{"formula": "Ga2O3 with an amorphous structure", "case": "Ga atom (neighbours O at 1.91, 1.92, 1.99 and 2.16 Å; nearest metal Ga at 2.98 Å; 2.01 Å from the defect) with the most spin in its sphere at an O vacancy holding one H (charge 0; as H on metal; the missing O was bonded to 3 Ga; nearest metals Ga at 1.9 Å, Ga at 2.0 Å, Ga at 2.4 Å, Ga at 3.4 Å and Ga at 3.6 Å)", "xc": "r2SCAN", "remark": "a learned potential made the glass; it may ionize in a larger cell; this form is never the stable one in HSE06", "net s spin on the atom (in its PAW sphere) [electrons]": 0.207, "net p spin on the atom (in its PAW sphere) [electrons]": 0.078, "net d spin on the atom (in its PAW sphere) [electrons]": 0.002}
{"formula": "a-InGaZnO4 (cooling rate 270 K/ps)", "case": "Ga atom (neighbours O at 1.81, 1.85 and 1.92 Å; nearest metal Ga at 3.10 Å; 1.89 Å from the defect) with the most spin in its sphere at an O vacancy (charge +1; the missing O was bonded to 1 In, 1 Ga and 2 Zn; nearest metals Ga at 1.9 Å, In at 2.2 Å, Zn at 2.4 Å, Zn at 2.6 Å and Ga at 3.4 Å)", "xc": "HSE06 on r2SCAN geometries", "remark": "a learned potential made the glass; this form is never the stable one in HSE06", "net s spin on the atom (in its PAW sphere) [electrons]": 0.108, "net p spin on the atom (in its PAW sphere) [electrons]": 0.105, "net d spin on the atom (in its PAW sphere) [electrons]": 0.007}
{"formula": "amorphous In-Ga-Zn oxide (In:Ga:Zn = 1:4:1)", "case": "Ga atom (neighbours O at 1.81, 1.85, 1.86 and 1.92 Å; nearest metal Ga at 2.90 Å; 4.75 Å from the defect) at an O vacancy (charge +1; the missing O was bonded to 1 In, 2 Ga and 1 Zn; nearest metals In at 2.1 Å, Ga at 2.4 Å, Zn at 2.6 Å, Ga at 2.8 Å and Zn at 3.2 Å)", "xc": "r2SCAN", "remark": "a learned potential made the glass; this form is never the stable one in HSE06", "net s spin on the atom (in its PAW sphere) [electrons]": 0.005, "net p spin on the atom (in its PAW sphere) [electrons]": 0.004, "net d spin on the atom (in its PAW sphere) [electrons]": 0.000}
{"formula": "amorphous In-Ga-Zn oxide (In:Ga:Zn = 1:3:6)", "case": "H atom (neighbours Zn at 1.66 Å (which has 3 O), Zn at 1.73 Å (3 O); nearest O at 2.52 and 2.53 Å) at interstitial H (charge 0; as H on metal; nearest metals Zn at 1.7 Å, Zn at 1.7 Å, Zn at 2.8 Å, Zn at 3.0 Å and Zn at 3.1 Å)", "xc": "r2SCAN", "remark": "a learned potential made the glass; the structure isn't a minimum in HSE06; this form is never the stable one in HSE06", "net s spin on the atom (in its PAW sphere) [electrons]": 0.111}